transition-state theory on r²SCAN+rVV10 gives the reaction Si3H8 → SiH(SiH3)2* + H* on amorphous Al2O3 with 7.2 OH per nm² (1.11 nm² cell, gas at 10 Pa) (remark: this method missed its lab check on sticking probabilities; a higher saddle may lie on the way; includes a surface proton's move; one patch of a glass that a learned potential made; the slab has a lower form; with estimated vibrations) a log10 of the prefactor of the reaction from the adsorbed state in s⁻¹ (250 °C) of 11.4 and a log10 of the rate constant of the reaction from the adsorbed state in s⁻¹ (250 °C) of -2.6.
transition-state theory on r²SCAN+rVV10 predicts that the reaction [C5H7O2]* + Mo(CO)6 → [C5H7O2]Mo(CO)5* + CO at a full inhibitor layer of acetylacetone (enol) (bound by Hacac → C5H7O2* + ½ H2; 2.7 per nm²) on clean tungsten (110) surface (1.48 nm² cell, gas at 10 Pa) (remark: not checked against measurements; with estimated vibrations) has a log10 of the prefactor of the reaction from the adsorbed state in s⁻¹ (250 °C) of 10.0 and a log10 of the rate constant of the reaction from the adsorbed state in s⁻¹ (250 °C) of -9.6.
transition-state theory on r²SCAN+rVV10 gives the reaction CoCp(CO)2 → C7H4CoO2* + H* (by C-H scission; CoCp(CO)2 = dicarbonyl(cyclopentadienyl)cobalt) on clean ruthenium (0001) surface (1.01 nm² cell, gas at 10 Pa) (remark: this method missed its lab check on sticking probabilities; a lower path may exist; with estimated vibrations) a log10 of the prefactor of the reaction from the adsorbed state in s⁻¹ (250 °C) of 13.9 and a log10 of the rate constant of the reaction from the adsorbed state in s⁻¹ (250 °C) of 7.8.
transition-state theory on r²SCAN+rVV10 predicts that the reaction [C2H3O2]* + HfI4 → I* + [C2H3O2]HfI3 at a full inhibitor layer of acetic acid (bound by AcOH + NH2* → C2H3O2* + NH3; 4.3 per nm²), less one molecule per cell, on amorphous Si3N4 with 4.3 NH2 and 4.3 NH per nm² (1.16 nm² cell, gas at 10 Pa) (remark: not checked against measurements; its edge-sharing tetrahedra may be unusually reactive; one patch of a glass that a learned potential made; the slab has a lower form; with estimated vibrations) has a log10 of the prefactor of the reaction from the adsorbed state in s⁻¹ (250 °C) of 13.1 and a log10 of the rate constant of the reaction from the adsorbed state in s⁻¹ (250 °C) of -12.2.
transition-state theory on r²SCAN+rVV10 gives the reaction O-[C3H9Si]* + Ru(EtCp)(dmpd) → O-Ru(EtCp)* + [C3H9Si]dmpd (Ru(EtCp)(dmpd) = (2,4-dimethylpentadienyl)(ethylcyclopentadienyl)ruthenium) at a full inhibitor layer of (dimethylamino)trimethylsilane (bound by SiMe3(NMe2) + H* → SiC3H9* + C2H7N; 2.8 per nm²), less one molecule per cell, on amorphous SiO2 with 4.1 OH per nm² (1.45 nm² cell, gas at 10 Pa) (remark: not checked against measurements; a higher saddle may lie on the way; from a constrained structure, not a true saddle; one patch of a glass that a learned potential made; the slab has a lower form; with estimated vibrations) a log10 of the prefactor of the reaction from the adsorbed state in s⁻¹ (250 °C) of 13.4 and a log10 of the rate constant of the reaction from the adsorbed state in s⁻¹ (250 °C) of -13.0.
transition-state theory on r²SCAN+rVV10 predicts that the reaction Hf(NMe2)4 → HfC8H24N4(H)* (in which the surface's O-H bond parts, with what it took from the surface in brackets; Hf(NMe2)4 = tetrakis(dimethylamido)hafnium) at a full inhibitor layer of trichloro(propyl)silane (bound by Si(nPr)Cl3 + H* → SiC3H7Cl2* + HCl; 2.5 per nm²), less one molecule per cell, on amorphous HfO2 with 6.7 OH per nm² (1.19 nm² cell, gas at 10 Pa) (remark: not checked against measurements; one patch of a glass that a learned potential made; with estimated vibrations) has a log10 of the prefactor of the reaction from the adsorbed state in s⁻¹ (250 °C) of 11.7 and a log10 of the rate constant of the reaction from the adsorbed state in s⁻¹ (250 °C) of 11.2.
transition-state theory on r²SCAN+rVV10 predicts that the reaction [CH3O3S]* + MoO2Cl2 → Cl* + [CH3O3S]MoO2Cl* at a full inhibitor layer of methanesulfonic acid (bound by MeSO3H → CH3SO3* + ½ H2; 5.9 per nm²) on bare Mo(110) (1.54 nm² cell, gas at 10 Pa) (remark: not checked against measurements; the top may be a constrained point on the way into the layer; with estimated vibrations) has a log10 of the prefactor of the reaction from the adsorbed state in s⁻¹ (400 °C) of 13.2 and a log10 of the rate constant of the reaction from the adsorbed state in s⁻¹ (400 °C) of -1.2.
transition-state theory on r²SCAN+rVV10 gives the reaction HBpin → C6H12BO2* + H* (by C-H scission; HBpin = pinacolborane) on clean copper (111) surface (0.88 nm² cell, gas at 10 Pa) (remark: this method missed its lab check on sticking probabilities; with estimated vibrations) a log10 of the prefactor of the reaction from the adsorbed state in s⁻¹ (250 °C) of 13.0 and a log10 of the rate constant of the reaction from the adsorbed state in s⁻¹ (250 °C) of 0.7.
transition-state theory on r²SCAN+rVV10 gives the reaction [C6H6N]* + Ru(tmm)(CO)3 → [C6H6N]Ru(tmm)(CO)2* + CO (Ru(tmm)(CO)3 = tricarbonyl(trimethylenemethane)ruthenium) at a full inhibitor layer of aniline (bound by aniline → C6H6N* + ½ H2; 4.5 per nm²), less one molecule per cell, on bare TiN(100) slab (1.78 nm² cell, gas at 10 Pa) (remark: not checked against measurements; an unconfirmed saddle; with estimated vibrations) a log10 of the prefactor of the reaction from the adsorbed state in s⁻¹ (250 °C) of 13.1 and a log10 of the rate constant of the reaction from the adsorbed state in s⁻¹ (250 °C) of -9.6.